SevenNet-0 (machine-learned potential) gives Ti3Pt (Pm-3n) (at 3 GPa) a lowest zone-centre optic mode frequency (negative when imaginary) of 74.59 1/cm.

rev-vdW-DF2 predicts that monoclinic LiSeSbS (Pm) has a heat of formation of -0.69 eV/atom.

DFT-PBEsol gives rhombohedral CdInSbSe (R3m) a heat of formation of -0.29 eV/atom.

DFT (r2SCAN) predicts that NaGaSnS4 (I-4) has an average volume per atom of 26.1 Å³/atom.

r2SCAN+rVV10 predicts that tetragonal KNa₄CuO₂Se (P4/mmm) (+3% uniaxial strain along [001], other dimensions held) has a calculated Eg^dir of 1.885 eV.

hybrid DFT (HSE06) gives cubic NbIrPb (F4̄3m) an electron band mass of 0.28 mₑ.

DFT-PBEsol predicts that hexagonal Sc₃AlB₈ (P6/mmm) has a bulk modulus of 202 GPa.

hybrid DFT (HSE06) predicts that rhombohedral YCrF₆ (R3̄) has an average volume per atom of 16.9 Å³/atom.

DFT-PBEsol gives rhombohedral ThOsH₆ (R3̄m) (+1% biaxial strain in the (10-10) plane) a static dielectric constant κ of 45.2.

r2SCAN+D4 predicts that trigonal CsGaSbH (P3m1) has a calculated Eg^dir of 0.967 eV.

DFT (r2SCAN) predicts that CsZnAs (P-6m2) has an isotropic average of the lattice thermal conductivity tensor at 300 K of 3.106 W m⁻¹ K⁻¹, an in-plane (⊥ c) lattice thermal conductivity at 300 K of 3.798 W m⁻¹ K⁻¹, a lattice thermal conductivity parallel to c (300 K) of 1.722 W m⁻¹ K⁻¹ and an isotopically pure lattice thermal conductivity κ_pure at 300 K, averaged over x, y and z of 3.146 W m⁻¹ K⁻¹.

DFT (r2SCAN) predicts that tetragonal HfZrGe₂O₈ (I4̄m2) (-0.8% biaxial strain in the (100) plane) has a lowest zone-centre optic mode frequency (negative when imaginary) of 100.7 1/cm, an isotropic average of the lattice thermal conductivity tensor at 300 K of 12.58 W m⁻¹ K⁻¹, an in-plane (⊥ c) lattice thermal conductivity at 300 K of 12.03 W m⁻¹ K⁻¹, a lattice thermal conductivity parallel to c (300 K) of 13.67 W m⁻¹ K⁻¹ and an isotopically pure lattice thermal conductivity κ_pure at 300 K, averaged over x, y and z of 12.69 W m⁻¹ K⁻¹.